DFT results

At the r²SCAN ΔSCF on r²SCAN+rVV10 geometries level, a surface Ag atom (bonded to H and 9 Ag, and to N of the adsorbate; 0.1 Å above the adsorbate-free surface's top heavy atom) beside the adsorbed product of the step N2H4 → NHNH2* + H* (N2H4 dissociates at a bond to H) on bare Ag(111) (coverage 0.87 per nm²) (remark: the product may have lower forms) shows a core-level Ag 3d5/2 binding energy (from the Fermi level, calibrated to one measured line) of 368.01 eV, a core-level Ag 3d5/2 binding-energy shift (relative to the substrate's own line) of -0.30 eV, an initial-state part of the Ag 3d5/2 shift (relative to the substrate's own line) of -0.26 eV and a final-state (screening) part of the Ag 3d5/2 shift (relative to the substrate's own line) of -0.04 eV.